Computed values

The reaction HBr(g) → HBr(surface, split or whole) on TiO<sub>2</sub>-terminated tetragonal SrTiO<sub>3</sub>(001), initially clean, with 2.5 HBr nm⁻² adsorbed (cell area 1.21 nm²) was studied in HSE06//r2SCAN+rVV10 (remark: not checked against measurements; a rebuilt layer, which a real surface needn't reach), where its avg. reaction energy, zero to current coverage equals -1.67 eV and its coverage-averaged reaction energy, 0.8 nm⁻² → this coverage equals -1.61 eV.
the aqueous cleavage of the Si-Si bond of SiH(SiH3)2-SiH3 (a cluster model of silicon) by water (1 further explicit water, in pure water, direct path with no adduct) was studied in LC-ωPBE-D3(BJ)/SMD//B3LYP-D4 (remark: this method missed its lab check), where its Gibbs energy change ΔG for forming the prereaction complex from the separated reactants at 25 °C equals 18.4 kJ mol⁻¹ and its product-complex free energy at 25 °C, referenced to the free reactants equals -19.7 kJ mol⁻¹.
A surface N atom (bonded to H and 3 Ti, and to Hf of the adsorbate; donating an H bond to F; level with the adsorbate-free surface's top heavy atom; one of 3 alike) beside intact adsorbed HfF4 on TiN(111), with a full layer of NH in the places of the next N (coverage 1.08 per nm²) was studied in r2SCAN on r2SCAN+rVV10 geometries (remark: an idealized termination), where its atoms-in-molecules (AIM) charge on N in the ground state equals -1.60 e, its Q<sub>Bader</sub> of N (final state, incl. core-hole charge) equals -1.41 e and its max–min spread in initial-state N 1s chemical shifts among like atoms equals 0.11 eV.
Within r2SCAN+rVV10, one Xe atom in GeS<sub>2</sub> with an amorphous structure (at one cell's bottleneck, in a ring of 12 Ge and 12 S atoms, centred 2.73 Å from the nearest atom of the undisturbed glass, closest contact Xe to S 3.35 Å, at the transition state) (remark: a learned potential made the glass; the top is approximate, as no saddle converged) is found to have a highest harmonic vibrational wavenumber of the guest in the rigid glass of 90 cm^-1 and a 2nd highest guest harmonic frequency in the frozen-host approximation of 50 cm^-1.
Within r2SCAN+rVV10, a surface Pt atom (bonded to 9 Pt, and to Cl of the adsorbate; 0.1 Å above the adsorbate-free surface's top heavy atom) beside intact adsorbed SiMe3Cl on bare Pt(111) slab (surface coverage 0.94 nm⁻²) (remark: at best metastable, as a reacted form is lower) is found to have a minimum bond distance r<sub>min</sub>(Pt–Pt) of 2.79 angstrom, a longest Pt-Pt bond distance of 2.82 angstrom and a r(Pt_surf–Cl_ads) of 2.60 angstrom.
An O atom (neighbours Ga at 1.90 Å (which has 4 O), Ga at 1.99 Å (5 O), In at 2.14 Å (6 O), In at 2.60 Å (5 O); 2.51 Å from the defect) at an O vacancy (charge 0; the missing O was bonded to 1 In and 2 Ga; nearest metals Ga at 1.3 Å, In at 1.9 Å, Ga at 2.0 Å, Zn at 3.3 Å and Ga at 3.4 Å) in amorphous oxide with a metal composition of In:Ga:Zn = 1:4:1 was studied in LAK on r2SCAN geometries (remark: such values missed their lab check; a learned potential made the glass), where its electric quadrupole coupling constant C_Q of the O-17 nucleus equals 3.21 MHz and its asymmetry parameter η of the electric field gradient tensor equals 0.58.
The C–Ge complex (CAl–GeAl) in alpha-Al<sub>2</sub>O<sub>3</sub> (charge +1, spin 1/2, about C3 symmetry, nucleus: Al with 6 O at 1.79 to 2.16 Å, 3.14 Å from the atom with the most spin, mean of 3 alike) was studied in HSE06 (remark: the isotropic part lacks core polarization), where its ²⁷Al principal hyperfine constant A<sub>ii</sub> (smallest in magnitude) equals 13.7 MHz, its principal ²⁷Al hyperfine coupling of second-largest magnitude equals 13.9 MHz and its principal ²⁷Al hyperfine coupling of largest magnitude equals 18.1 MHz.
A surface Al atom (bonded to 3 N, and to C of the adsorbate; 1.7 Å below the adsorbate-free surface's top heavy atom) beside intact adsorbed AlMe2Cl on AlN(0001), with three F for every four top Al atoms (coverage 1.00 per nm²) was studied in r2SCAN ΔSCF on r2SCAN+rVV10 geometries (remark: its lab check passed, but had no case like this; the slab has an unscreened polarization field; the slab's own field lowers the top's lines by roughly 0.55 eV against the substrate's; at best metastable, as a reacted form is lower; a bond of the surface opens), where its Al 2p3/2 core-level shift with respect to the substrate line equals 0.03 eV and its initial-state part of BE(Al 2p3/2) − BE(substrate Al 2p3/2) equals -0.04 eV.
Within r2SCAN, vacancy-assisted La migration in Ru<sub>2</sub>Al<sub>3</sub> (I4/mmm) (Al-site species + V_Al pair, chemical-potential range cut off by elemental precipitation or spontaneous vacancies, stability against other compounds not imposed) (remark: this method missed its lab check; diffusion in real samples may be far faster) is found to have an activation energy for diffusion including vacancy formation in the ruthenium-rich limit of 3.00 eV and an activation energy for diffusion including vacancy formation in the aluminum-rich limit of 4.28 eV.
Within PBEsol on r2SCAN geometries, a single In impurity atom in glassy SiOₓ with x = 1.75 (for q = 0, averaged over cells with only the lowest-energy site of each counted) (remark: not checked against measurements; the glass is a bond-switching model) is found to have a solution energy referenced to bulk In of 2.07 eV and a formation energy with μ_In set to the energy of an isolated In atom of -0.65 eV.
Within LAK on r2SCAN geometries, a Ga atom (bonded to 4 O; 2.33 Å from the defect) at interstitial H (charge -1; as H on metal; nearest metals In at 1.8 Å, Ga at 2.3 Å, Ga at 2.5 Å, In at 3.0 Å and In at 3.1 Å) in a-In-Ga-O (cation ratio In:Ga = 1:2) (remark: such values missed their lab check; a learned potential made the glass; usually not the lowest form at this charge) is found to have a NQCC C_Q for Ga-71 of 14.5 MHz.
Within DD-PBE0 on HSE06 geometries, the Hf–vacancy complex (HfY–VO) in bixbyite Y<sub>2</sub>O<sub>3</sub> (charge 0, spin 1/2, on the Y site with 6 O at a mean 2.28 Å, about C1 symmetry, nucleus: Y with 5 O at 2.24 to 2.35 Å, with the most spin) is found to have a spin density integrated over the atom's Voronoi cell of 0.208 electrons.
Within r2SCAN ΔSCF on HSE06 geometries, an In atom (bonded to 5 O at 2.11 to 2.20 Å; 5.0 Å from the defect's centre; 2.9 Å into the amorphous InGaZn4O7 from the interface) at an O vacancy with added 2 H (charge +4; 2.0 Å into the amorphous InGaZn4O7 from the interface) in a stack of amorphous HfO2 on amorphous InGaZn4O7 (remark: atoms' shifts narrowly missed their lab check; one small model of the interface; includes a wider rearrangement of the stack; the passivant doesn't stay bonded at the defect) is found to have a ΔE<sub>B</sub>(In 3d) referenced to the average line position inside the a-InGaZn<sub>4</sub>O<sub>7</sub> layer without the defect of 0.83 eV.
the reaction Ta(NH3)Cp(CO)3* → TaCp(CO)3* + NH3* on N-terminated ε-TaN(10-11) was studied in RPBE//rev-vdW-DF2 (remark: this method puts whole depositions too far uphill), where its reaction energy relative to isolated adsorbed species, without coadsorbate interactions equals -2.06 eV.
An O atom (neighbours Zn at 1.88 Å (which has 5 O), Zn at 1.90 Å (4 O), In at 2.05 Å (5 O)) in amorphous In-Zn oxide (In:Zn = 2:1) (defect-free, quenched sample 8, 1 eV broadening, energy scale calibrated to ZnO's measured peak) was studied in r2SCAN with a full core hole (remark: such values missed their lab check; a learned potential made the glass), where its O K-edge XAS peak position (5th of 5 peaks) equals 546.4 eV.
Hf<sub>0.5</sub>Zr<sub>0.5</sub>O<sub>2</sub>:Al,P (3.12 and 3.12 cat%, respectively) in the monoclinic P21/c phase (no applied stress, one SQS realization with cell contents Hf<sub>15</sub>Zr<sub>15</sub>AlPO<sub>64</sub>) was studied in PBEsol (remark: not checked against measurements), where its minimum pseudocubic lattice parameter equals 5.124 angstrom, its intermediate axis length of the pseudocubic unit cell equals 5.135 angstrom and its largest pseudocubic lattice parameter equals 5.328 angstrom.
conversion of the ring species cyclo[C(CH<sub>2</sub>)CCCHCH(O)]* to cyclo[C(CH)CCCHCH(O)]* with release of H* onto Ir(100) was studied in optB88-vdW//rev-vdW-DF2 (remark: the same calculation in rev-vdW-DF2 missed its lab check), where its E<sub>a</sub> from the adsorbed reactant equals 0.96 eV.
Interstitial vanadium (V, which isn't a vacancy) in CaF2 (Fm-3m) (in the lowest form on its migration path) was studied in HSE06 (remark: depends on the cell's size; not checked against measurements), where its relaxation volume in charge state +2 with the Fermi level at the valence band maximum equals 22.2 Å³ and its relaxation volume of the defect with charge +2, electron chemical potential at the CBM equals 46.5 Å³.
Within r2SCAN with semicore states, an O atom (bonded to 2 In and 1 Ga at 1.81 to 2.16 Å) in a-In-Ga-O (cation ratio In:Ga = 3:1) (melt-quench model no. 7, without defects) (remark: such values missed their lab check; a learned potential made the glass) is found to have an electric quadrupole coupling constant C_Q of the O-17 nucleus of 5.56 MHz.
Within HISS, O vacancy with 2 added H atoms near the amorphous HfO<sub>2</sub>/amorphous SiO<sub>2</sub> interface (depth in a-HfO<sub>2</sub> = 2.0 Å, relative to interface 1) (remark: one site in one model; shallow levels aren't counted; the passivant doesn't stay bonded at the defect; the defect moves or rebonds away from this site) is found to have a most stable defect charge state with the Fermi energy at the amorphous HfO<sub>2</sub> valence-band edge of 4 e and a charge state of lowest formation energy at the conduction band minimum of amorphous HfO<sub>2</sub> of 0.00 e.
ZrN (Fm-3m) (compression ∥ [111], all other σ<sub>ij</sub> = 0) was studied in r2SCAN, where its compressive Cauchy stress at a compressive strain of 0.8% equals 2.61 GPa, its compressive Cauchy stress at a compressive strain of 2% equals 6.55 GPa, its compressive Cauchy stress at a compressive strain of 4% equals 13.3 GPa, its compressive Cauchy stress at a compressive strain of 6% equals 20.7 GPa, its compressive Cauchy stress at a compressive strain of 8% equals 28.1 GPa and its compressive Cauchy stress at a compressive strain of 10% equals 35.0 GPa.
a free-standing slab model of the anatase (I41/amd) TiO<sub>2</sub> (101) surface containing 6 cation layers (dopants in the second cation layer: 1 Ca for Ti and 1 O vacancy in a bare 2×1 cell of 39 Å²) was studied in PBEsol on r2SCAN+rVV10 geometries (remark: the same calculation in r2SCAN+rVV10 missed its lab check), where its ΔE<sub>seg</sub>(Ca) relative to the middle of the film, < 0 if favorable equals -0.054 eV per Ca.
Within LDA on r2SCAN+rVV10 geometries, a CoAl(110)/FE-ZrO<sub>2</sub>(001) (Pca2_1)/CoAl(110) junction at zero bias (short circuit) (8 cation planes thick, CsCl-type CoAl strained to fit the film, abrupt single-domain model, polarization counted from cubic fluorite, polarized from bottom to top, with one O moved from the film's outermost layer into the electrode at the top interface, one per 80 Å², neutral cell) (remark: the same calculation in r2SCAN+rVV10 missed its lab check; the electrode is strained by up to 6.5%) is found to have an E(O moved into electrode) − E(O on its original site) of 2.20 eV.
Within rev-vdW-DF2, the reaction CH2NH* → CHNH* + H* on Al/Ru-terminated RuAl(110) is found to have a r(C···H) of the scissile bond in the transition structure of 1.44 angstrom, a magnitude of the imaginary vibrational wavenumber at the saddle point, slab kept rigid of 635 cm^-1, a net adsorbate charge at the transition state from Bader analysis of -0.80 e and a ZPE(TS) − ZPE(reactant state) of -0.08 eV.
A Pd-for-Ge substitution (PdGe) in tetragonal GeO<sub>2</sub> (charge -1, spin 1/2, about C2h symmetry, nucleus: O with 2 Ge at 1.84 to 1.87 Å and 1 Pd at 1.97 Å, 1.97 Å from the atom with the most spin, mean of 2 alike) was studied in r2SCAN on HSE06 geometries, where its ¹⁷O quadrupole coupling constant equals 8.91 MHz and its spin density integrated over the atom's Voronoi cell equals 0.007 electrons.
the reaction AlCl3* → AlCl2* + Cl* on Al/Sc-terminated Al3Sc(111) precovered with 2.5 acac per nm² (2.03 nm² cell, acac: acetylacetonate) was studied in rev-vdW-DF2 (remark: this method missed its lab check on clean surfaces' barriers; the barrier may be too high, as the path starts above the reactants' lowest state), where its transition-state energy referenced to the vapor-phase reactant equals -1.32 eV.
One Kr atom in MgSiO<sub>3</sub> with an amorphous structure (at one cell's bottleneck, in a ring of 3 Mg, 2 Si and 5 O atoms, centred 1.49 Å from the nearest atom of the undisturbed glass, closest contact Kr to O 2.55 Å) was studied in transition-state theory on r2SCAN+rVV10 (remark: not checked against measurements; a learned potential made the glass; bonds of the glass change; one of the path's saddles is unconfirmed, so the barrier may be too low; a lower path may be missing; uncertain by an order of magnitude or more; a real film may be far more permeable), where its log_10 of the 25 °C dilute-gas permeability through that cell, expressed in mol s⁻¹ m⁻¹ Pa⁻¹ equals -89.5, its log_10 of the 200 °C dilute-gas permeability through that cell, expressed in mol s⁻¹ m⁻¹ Pa⁻¹ equals -61.8, its log_10 of the 400 °C dilute-gas permeability through that cell, expressed in mol s⁻¹ m⁻¹ Pa⁻¹ equals -47.8 and its log_10 of the 900 °C dilute-gas permeability through that cell, expressed in mol s⁻¹ m⁻¹ Pa⁻¹ equals -33.6.
A Mo interstitial defect (Mo<sub>i</sub>) in rhombohedral LaAlO<sub>3</sub> was studied in r2SCAN, where its Bader charge on Mo for defect charge state q = 0 equals 0.72 e, its Bader charge on Mo for defect charge state q = -1 equals 0.52 e and its Bader charge on Mo for defect charge state q = -2 equals 0.13 e.
Within r2SCAN, the metal atom (of those within 4 Å) whose 1s level changes most at an O vacancy (charge +2) in amorphous oxide with a metal composition of In:Ga:Zn = 2:1:3 (remark: such values missed their lab check; a learned potential made the glass; some sites include a lasting rearrangement of the glass) is found to have a mean abs(C_Q) of ⁶⁷Zn for 17 sites with Zn as that atom of 33.8 MHz, a minimum magnitude of the ⁶⁷Zn quadrupolar coupling constant C_Q over 17 sites where that atom is Zn of 15.9 MHz, a largest absolute ⁶⁷Zn NQCC (C_Q) of 17 sites with Zn in that position of 58.3 MHz, a standard deviation (1σ) of the magnitude of the ⁶⁷Zn quadrupolar coupling constant C_Q over 17 Zn sites of 13.9 MHz, a mean magnitude of the nuclear quadrupole coupling constant C_Q of ⁶⁷Zn over the 5 sites bonded to 3 O of 49.0 MHz and a mean magnitude of the nuclear quadrupole coupling constant C_Q of ⁶⁷Zn over the 11 sites bonded to 4 O of 28.6 MHz.
a silicon dangling bond back-bonded to three N atoms with an F atom added, near the interface of Si<sub>3</sub>N<sub>4</sub> on the polar faces of Al<sub>0.25</sub>Ga<sub>0.75</sub>N (Si<sub>3</sub>N<sub>4</sub>/Al<sub>0.25</sub>Ga<sub>0.75</sub>N interface #2 (N-polar, (000-1)), 5.1 Å on the amorphous Si<sub>3</sub>N<sub>4</sub> side) was studied in r2SCAN (remark: one site in one model; the site was built around H, so may be tight; a lower structure may be missing; not checked against measurements), where its defect passivation energy with a reservoir of F<sub>2</sub> molecules and a mid-gap Fermi level in Al<sub>0.25</sub>Ga<sub>0.75</sub>N (negative for an exothermic reaction) equals -5.83 eV and its passivation reaction energy (negative if exothermic) from HF, releasing 1/2 H<sub>2</sub>, Fermi level at mid-gap of Al<sub>0.25</sub>Ga<sub>0.75</sub>N equals -3.02 eV.
Within transition-state theory on r2SCAN+rVV10, the reaction B-O + HBr → B-Br + H-O of one molecule with one B-O bond in BPSG oxide with atomic ratios B/Si = 3/14 and P/Si = 2/14 (simulation cell Si<sub>28</sub>B<sub>6</sub>P<sub>4</sub>O<sub>75</sub>) (at a single typical bond 1.38 Å long, where the attacked boron has 3 B–O bonds and the leaving oxygen has 1 O–B and 1 O–P bonds 142° apart) (remark: not checked against measurements; the glass is a bond-switching model; a higher saddle may lie on the way; no tunnelling or back reaction) is found to have a log10 of the pre-exponential factor in s⁻¹ at 25 °C, including the zero-point contribution of 11.8, a log10(k/s⁻¹) at 400 °C, with the molecule already next to the bond of 0.2, a base-10 logarithm of the per-bond reaction rate in s⁻¹ under equilibrium with the gas phase (p = 1 bar, T = 400 °C) of -6.9, a log10 of the pre-exponential factor in s⁻¹ at 400 °C, including the zero-point contribution of 11.8, a log10(k/s⁻¹) at 900 °C, with the molecule already next to the bond of 5.1 and a base-10 logarithm of the per-bond reaction rate in s⁻¹ under equilibrium with the gas phase (p = 1 bar, T = 900 °C) of -1.7.
Within r2SCAN, the recoil ejection of SiF(OH) from the surface of α-cristobalite SiO<sub>2</sub>(101) with 4.9 F per nm², after adding 0.6 HF per nm² (outward momentum normal to the surface imparted to the entire SiF(OH) moiety, attached via 2 Si–O bonds with its Si lying 1.47 Å beneath the topmost atom, 1.63 nm² simulation cell, 0 K) is found to have a mean Si–O anchoring bond length, pre-kick of 1.61 angstrom, a r(Si–O) within the group, before the kick of 1.61 angstrom, a r(Si–F) within the group, before the kick of 1.59 angstrom, a r(O–H) within the group, before the kick of 0.96 angstrom, an initial net Bader charge of the group of 1.63 e and a net Bader charge of the kicked silicon atom prior to recoil of 3.24 e.